Simulation summary

formula & symmetry & functional & result & measured \\
\hline
Rb$_{3}$LaF$_{6}$ & C2/m, #12 & r²SCAN & m$_{h}$ at 2° to the (100) plane normal 2.7 m_e & - \\
SrCa$_{2}$TeO$_{6}$ & R$\bar{3}$, #148 & r²SCAN & m$_{h}$* (ab plane) 3.2 m_e; hole effective mass along [001] 4.1 m_e & - \\
lead selenide & Cm, #8 & r²SCAN+rVV10 & hole mass 4° off the ab-plane normal 0.27 m_e; effective mass of holes in the b direction 0.52 m_e; effective mass of holes at 4° to the a-axis 5.7 m_e & PbSe (halite, Fm-3m): hole mass 0.34 m_e \\
RbBaYCl$_{6}$ & P$\bar{3}$1c, #163 & r²SCAN+rVV10 & m$_{h}$* (ab plane) 11 m_e; hole effective mass along [001] 2.4 m_e & - \\